{"compound": "PtLaP", "space_group": "I4₁md", "method": "r2SCAN", "reflectance dip wavelength [nm]": 630, "dip reflectance [%]": 37}
{"compound": "NdBi", "space_group": "Fm-3m", "method": "r2SCAN+rVV10", "reflectance dip wavelength [nm]": 630, "dip reflectance [%]": 40}
{"compound": "Sc₄C₂SbTe", "space_group": "P6̄m2", "method": "r2SCAN", "reflectance dip wavelength [nm]": 670, "dip reflectance [%]": 40}
{"compound": "Al₂Cu₆Ca₃", "space_group": "Im3̄m", "method": "r2SCAN", "reflectance dip wavelength [nm]": 420, "dip reflectance [%]": 45}
{"compound": "Pd₆ZrTe", "space_group": "P4/mmm", "method": "r2SCAN", "reflectance dip wavelength [nm]": 720, "dip reflectance [%]": 46}
{"compound": "YLa₂CaAs₄", "space_group": "P2/m", "method": "r2SCAN+rVV10", "reflectance dip wavelength [nm]": 420, "dip reflectance [%]": 25}
{"compound": "PtMoHf₆", "space_group": "I4/mmm", "method": "r2SCAN", "reflectance dip wavelength [nm]": 600, "dip reflectance [%]": 50}
{"compound": "Pt₂NiV", "space_group": "I4/mmm", "method": "r2SCAN", "reflectance dip wavelength [nm]": 690, "dip reflectance [%]": 61}
{"compound": "SrCoB", "space_group": "P4/nmm", "method": "r2SCAN+rVV10", "reflectance dip wavelength [nm]": 410, "dip reflectance [%]": 26}
{"compound": "Fe5Co2", "space_group": "I4/mmm", "method": "r2SCAN", "reflectance dip wavelength [nm]": 440, "dip reflectance [%]": 51}
{"compound": "AlMgCu₂S₄", "space_group": "I4̄2m", "method": "r2SCAN", "reflectance dip wavelength [nm]": 580, "dip reflectance [%]": 8}
{"compound": "Ga₄CoY₂Ge₂", "space_group": "I4/mmm", "method": "r2SCAN", "reflectance dip wavelength [nm]": 510, "dip reflectance [%]": 47}
{"compound": "Ag4Te3", "space_group": "Fd-3m", "method": "r2SCAN+rVV10", "reflectance dip wavelength [nm]": 600, "dip reflectance [%]": 3}
{"compound": "RhV₃N", "space_group": "Pm3̄m", "method": "r2SCAN", "reflectance dip wavelength [nm]": 550, "dip reflectance [%]": 56}
{"compound": "OsZrNa₂O₆", "space_group": "Fm3̄m", "method": "r2SCAN", "reflectance dip wavelength [nm]": 680, "dip reflectance [%]": 4}
{"compound": "Ga₁₀PdBa₂", "space_group": "I4/mmm", "method": "r2SCAN", "reflectance dip wavelength [nm]": 600, "dip reflectance [%]": 56}
{"compound": "Co₂Mn₄GeSi", "space_group": "P4̄m2", "method": "r2SCAN", "reflectance dip wavelength [nm]": 470, "dip reflectance [%]": 51}
{"compound": "Y₅GeSe₄", "space_group": "I4/m", "method": "r2SCAN", "reflectance dip wavelength [nm]": 690, "dip reflectance [%]": 10}
{"compound": "Zn₃RuSr", "space_group": "Pm3̄m", "method": "r2SCAN", "reflectance dip wavelength [nm]": 630, "dip reflectance [%]": 20}
{"compound": "AlAuAg", "space_group": "P6̄m2", "method": "r2SCAN", "reflectance dip wavelength [nm]": 720, "dip reflectance [%]": 63}
{"compound": "Sr3Au2In", "space_group": "P4/mmm", "method": "r2SCAN", "reflectance dip wavelength [nm]": 440, "dip reflectance [%]": 35}
{"compound": "SnTa₄GeC₂", "space_group": "P6̄m2", "method": "r2SCAN", "reflectance dip wavelength [nm]": 420, "dip reflectance [%]": 43}
{"compound": "InCa₂SrN", "space_group": "P4/mmm", "method": "r2SCAN+rVV10", "reflectance dip wavelength [nm]": 470, "dip reflectance [%]": 24}
{"compound": "ZnSc₂B₂", "space_group": "Cmmm", "method": "r2SCAN", "reflectance dip wavelength [nm]": 650, "dip reflectance [%]": 32}